| Crystal | Space group | Case | Method | Remark | ΔE_sub [eV] |
|---|---|---|---|---|---|
| rhombohedral BiAlO3 | R3c, rhombohedral | zirconium on the aluminum site, substituted fraction x = 1/8 | DFT-LDA | doubtful: it includes the strain energy of another functional's geometry | 1.0 |
| Ag2SnSe3 | Fdd2, orthorhombic | cadmium on the silver site (site 1 of 3), substituted fraction x = 1/8 | r2SCAN meta-GGA | doubtful: it includes the strain energy of another functional's geometry | -0.4 |